{"compound": "pyrite-type CoTe2(110) slab", "system": "thickness t = 4.4 Å", "method": "r²SCAN", "electronic density of states near the Fermi level (within about 0.2 eV) [states/eV per atom]": 0.723}
{"compound": "hafnium zirconium niobium nitride (HfZrNbN3)", "space_group": "No. 5", "method": "GGA-PBEsol", "computed bandgap [eV]": 0.00}
{"compound": "yttrium scandium gallium nitride (YSc3GaN5)", "space_group": "No. 1", "method": "GGA-PBEsol", "volume per atom [Å3/atom]": 11.6}
{"compound": "TiO2(B)", "space_group": "No. 12", "system": "(001) face, thickness t = 6.3 Å", "measured": "TiO2 (rutile, P42/mnm): mean surface energy 2.2 J/m² (calorimetry)", "method": "LDA", "remark": "doubtful: it includes the strain energy of another functional's geometry", "E_surf [J/m²]": 0.86}
{"compound": "ε-Cu3Sn(100) slab", "space_group": "No. 59", "system": "thickness t = 8.5 Å", "method": "LDA", "WF [eV]": 4.78}
{"compound": "rhombohedral graphite (C)", "space_group": "No. 166", "system": "neutral Li interstitial defect, -0.75% biaxial (0001) strain, 32-atom supercell, elemental reference states", "method": "MACE-MPA-0 (machine-learned potential)", "remark": "doubtful: it includes the strain energy of another functional's geometry", "energy of formation [eV]": 0.16}
{"compound": "Au3In", "space_group": "Pmmn", "system": "(100) surface, 9.4 Å film", "method": "LDA", "E_surf [J/m²]": 0.98}
{"compound": "indium gallium aluminum phosphide (In3Ga4AlP8)", "space_group": "No. 6", "system": "substitutional Ru on the Ga site (site 2 of 4), 1 in every 8 substituted", "method": "GGA-PBE", "remark": "doubtful", "substitutional energy [eV]": 1.50}
{"compound": "Al3InB2N6", "space_group": "P1", "system": "O substituting for N (site 4 of 6), 16.7% O", "method": "r²SCAN", "a-axis length [Å]": 4.783, "b [Å]": 5.238, "lattice constant c [Å]": 5.196, "average bond length at the dopant site (2 nearest neighbors) [Å]": 1.637, "change in average atomic volume [%]": 1.621}
{"compound": "hexagonal PtSn(10-10) slab", "system": "thickness t = 14.3 Å", "method": "GGA-PBEsol", "WF [eV]": 4.38}
{"compound": "In3NAsSb", "space_group": "No. 8", "method": "PET-MAD-S 1.6 (machine-learned potential)", "volume per atom [Å3/atom]": 25.2}
{"compound": "geikielite (MgTiO3)", "system": "substitutional Nb on the Ti site, doped with 12.5% niobium", "measured": "undoped MgTiO3 (geikielite, R-3): band gap 3.7 eV", "method": "HSE", "computed largest gap near EF [eV]": 4.704, "computed energy gap between occupied and unoccupied states [eV]": 0.000, "cell spin magnetic moment [μ_B]": 1, "highest spin magnetic moment among all atomic sites [μ_B]": 0.146}
{"compound": "Ge5SSe2Te2(010) slab", "space_group": "No. 8", "system": "thickness t = 6.0 Å", "method": "HSEsol", "remark": "doubtful: the cell's symmetry or starting geometry may have kept it from a lower structure", "VBM depth below vacuum [eV]": 5.15}
{"compound": "Pt", "space_group": "Fm-3m", "system": "(111) surface, 20.6 Å film", "method": "GGA-PBEsol", "electronic density of states near the Fermi level (within about 0.2 eV) [states/eV per atom]": 1.938}
{"compound": "magnesium zinc oxide (MgZnO2)", "space_group": "No. 160", "measured": "Mg0.5Zn0.5O (alloy): band gap 4.5 eV (film)", "method": "r2SCAN+rVV10", "computed bandgap [eV]": 1.95}
{"compound": "aluminum telluride (Al7Te10)", "space_group": "No. 155", "system": "neutral vacant Te site (site 1 of 5), 34 atoms per supercell", "method": "GGA-PBEsol", "mean outward displacement of first-shell atoms from the defect site [Å]": -0.354, "displacement d_max of the most displaced host atom [Å]": 0.571}